First-principles data

Compound; Symmetry; Functional; Result
orthorhombic RbLuCuTe3; Cmcm; r2SCAN+rVV10; "states at the Fermi level per eV per atom of its element (Lu 5d) 0.14; states at the Fermi level per eV per atom of its element (Lu 4f) 0.007; states at the Fermi level per eV per atom of its element (Cu 3d) 0.51; states at the Fermi level per eV per atom of its element (Te 5s) 0.005; states at the Fermi level per eV per atom of its element (Te 5p) 0.71"
Ca3Mg2In; P4/mmm; r2SCAN; "states at the Fermi level per eV per atom of its element (Ca 3d) 0.58; states at the Fermi level per eV per atom of its element (In 5s) 0.038; states at the Fermi level per eV per atom of its element (In 5p) 0.53"
hexagonal CaAgIn; P-62m; r2SCAN; "states at the Fermi level per eV per atom of its element (Ca 3d) 0.53; states at the Fermi level per eV per atom of its element (Ag 4d) 0.044; states at the Fermi level per eV per atom of its element (In 5s) 0.046; states at the Fermi level per eV per atom of its element (In 5p) 0.66"
tetragonal ScMg3; P4/mmm; r2SCAN; states at the Fermi level per eV per atom of its element (Sc 3d) 1.79
La3Y2Bi3; P63/mcm; r2SCAN+rVV10; "states at the Fermi level per eV per atom of its element (La 5d) 0.91; states at the Fermi level per eV per atom of its element (La 4f) 0.075; states at the Fermi level per eV per atom of its element (Y 4d) 1.05; states at the Fermi level per eV per atom of its element (Bi 6s) 0.006; states at the Fermi level per eV per atom of its element (Bi 6p) 0.073"
rhombohedral SrNi2RuGa4; R-3m; r2SCAN; "states at the Fermi level per eV per atom of its element (Sr 4d) 0.47; states at the Fermi level per eV per atom of its element (Ni 3d) 0.51; states at the Fermi level per eV per atom of its element (Ru 4d) 0.72; states at the Fermi level per eV per atom of its element (Ga 4s) 0.037; states at the Fermi level per eV per atom of its element (Ga 4p) 0.30"
Cs(NH3)2Te; C2/c; r2SCAN+rVV10; "states at the Fermi level per eV per atom of its element (N 2p) 0.001; states at the Fermi level per eV per atom of its element (H 1s) 0.00; states at the Fermi level per eV per atom of its element (Te 5s) 0.010; states at the Fermi level per eV per atom of its element (Te 5p) 0.11"
monoclinic Mg2InGe; P21/m; r2SCAN; "states at the Fermi level per eV per atom of its element (In 5s) 0.095; states at the Fermi level per eV per atom of its element (In 5p) 0.37; states at the Fermi level per eV per atom of its element (Ge 4s) 0.039; states at the Fermi level per eV per atom of its element (Ge 4p) 0.27"
hexagonal Zr3IrCu2Al3; P-62m; r2SCAN; "states at the Fermi level per eV per atom of its element (Zr 4d) 1.24; states at the Fermi level per eV per atom of its element (Ir 5d) 0.44; states at the Fermi level per eV per atom of its element (Cu 3d) 0.21; states at the Fermi level per eV per atom of its element (Al 3p) 0.46"
Hf4Co7Si6; Im-3m; r2SCAN; "states at the Fermi level per eV per atom of its element (Hf 5d) 0.33; states at the Fermi level per eV per atom of its element (Co 3d) 0.55; states at the Fermi level per eV per atom of its element (Si 3p) 0.086"
Sc3CuSn3; C2/m; r2SCAN; "states at the Fermi level per eV per atom of its element (Sc 3d) 0.95; states at the Fermi level per eV per atom of its element (Cu 3d) 0.10; states at the Fermi level per eV per atom of its element (Sn 5s) 0.014; states at the Fermi level per eV per atom of its element (Sn 5p) 0.23"
tetragonal V3Al; P4/mmm; r2SCAN; "states at the Fermi level per eV per atom of its element (V 3d) 0.55; states at the Fermi level per eV per atom of its element (Al 3p) 0.087"